At the HSE06 hybrid DFT level, Lu substituting for Sn in fluorite-type PtSn2 in Fm-3m (1 in 16) shows a substitution energy E_sub of -1.96 eV.

At the BEEF-vdW level, Se substituting for P in BaSrPd2P2 in P-3m1 (1 in 8) (remark: doubtful: it includes the strain energy of another functional's geometry) shows a substitution energy E_sub of -0.86 eV.

According to r2SCAN meta-GGA, substitutional indium on the gallium site (site 3 of 3) in Ga4Pt3IrSr2 in C222 (1-in-12 replacement) has a substitution energy E_sub of 0.77 eV.

At the TM level, substitutional germanium on the silicon site in Sc4Si3 in I-43d (1-in-12 replacement) (remark: doubtful: it includes the strain energy of another functional's geometry) shows a substitution energy E_sub of -0.27 eV.

According to HSE06+D3(BJ), substitutional vanadium on the molybdenum site (next to 6 S) in ReMo3S6Se2 in Imm2 (1-in-6 replacement) (remark: doubtful: it includes the strain energy of another functional's geometry) has a substitution energy E_sub of -1.60 eV.

At the rMS-RPBEl level, Co substituting for Cu in Ag2CuVTe4 in P-42m (1 in 4) (remark: doubtful: it includes the strain energy of another functional's geometry) shows a substitution energy E_sub of 0.31 eV.

At the SevenNet-0 (machine-learned potential) level, substitutional nitrogen on the oxygen site in IrCaSr3O6 in R-3c (1-in-24 replacement) shows a substitution energy E_sub of 3.87 eV.

At the MACE-MPA-0 (machine-learned potential) level, Ti substituting for Zr in ZrSnSe4 in Pmn21 (1 in 4) (remark: doubtful: it includes the strain energy of another functional's geometry) shows a substitution energy E_sub of 0.67 eV.

According to TM, Ir substituting for Al (next to 1 N) in Al6C3N2 in R-3m (1 in 24) (remark: doubtful: it includes the strain energy of another functional's geometry) has a substitution energy E_sub of 3.93 eV.

At the r2SCAN meta-GGA level, substitutional carbon on the germanium site (next to 2 Ge and 2 Si) in SiGe in P-4m2 (1-in-32 replacement) shows a substitution energy E_sub of 1.71 eV.

According to SevenNet-0 (machine-learned potential), substitutional calcium on the strontium site (site 2 of 2) in Al3ZnSr2 in Cm (1-in-8 replacement) has a substitution energy E_sub of -0.13 eV.

According to r2SCAN meta-GGA, substitutional phosphorus on the antimony site (site 2 of 4) in Al8As3Sb5 in Pm (1-in-20 replacement) has a substitution energy E_sub of -0.68 eV.

According to DFT (PBEsol), substitutional nickel on the cobalt site in hexagonal CoMnGe (1-in-12 replacement) has a substitution energy E_sub of -0.14 eV.

According to HSE06 hybrid DFT, substitutional silicon on the arsenic site (next to 3 Al and 1 Ga) in Al5GaAs3Sb3 in P3m1 (1-in-12 replacement) has a substitution energy E_sub of 2.03 eV.

At the DFT (PBEsol) level, substitutional cadmium on the gallium site in orthorhombic Ga2Se3 (1-in-18 replacement) shows a substitution energy E_sub of 0.58 eV.

According to HSE06 hybrid DFT, substitutional boron on the nitrogen site (5-fold site) in Ta4N5 in I4/m (1-in-20 replacement) (remark: doubtful: it includes the strain energy of another functional's geometry) has a substitution energy E_sub of 1.96 eV.